Simulation summary

NbFe$_{4}$O$_{8}$ (Cc) was studied in r²SCAN+U, where its theoretical least direct gap equals 1.19 eV. AlOF (Pmn2$_{1}$) was studied in r²SCANh, where its theoretical least direct gap equals 6.42 eV, its density equals 3.70 g/cm³ and its energy above competing phases equals 93 meV/atom. Within HSE06, BiPbTe$_{2}$Br (P6$_{3}$mc) is found to have a theoretical least direct gap of 1.71 eV. Within HSE06, ErBaAgS$_{3}$ (C2/m) (remark: 4f levels left out) is found to have a theoretical least direct gap of 1.81 eV. ZrHfO$_{4}$ (I4$_{1}$md) was studied in r²SCANh, where its theoretical least direct gap equals 5.26 eV and its density equals 7.30 g/cm³. Within HSE06, Cs2TeSe (Imm2) is found to have a theoretical least direct gap of 2.24 eV. Within HSE06, BeO$_{2}$H$_{2}$ (P2$_{1}$2$_{1}$2$_{1}$) is found to have a theoretical least direct gap of 7.54 eV. AuNa$_{2}$RbO$_{2}$ (Pnnm) was studied in HSE06, where its theoretical least direct gap equals 3.48 eV. Within HSE06, FeOsO4 (I41md) is found to have a theoretical least direct gap of 1.39 eV and a density of 8.11 g/cm³. Tl$_{5}$AsS$_{4}$ (Cm) was studied in PBEsol, where its theoretical least direct gap equals 0.97 eV. Within HSE06, P-WCu$_{2}$S$_{4}$ is found to have a theoretical least direct gap of 2.66 eV. Within HSE06, Li7Si2B3O12 (P-4) is found to have a theoretical least direct gap of 8.08 eV. Within r2SCAN, Cs2LiLaH6 (Fm-3m) is found to have a theoretical least direct gap of 2.79 eV. Al3PSe3 (Cc) was studied in r2SCAN, where its theoretical least direct gap equals 1.92 eV. CsK2Bi (F-43m) was studied in HSE06, where its theoretical least direct gap equals 0.87 eV. Within HSE06, PtPdI$_{4}$ (P2$_{1}$) is found to have a theoretical least direct gap of 1.45 eV.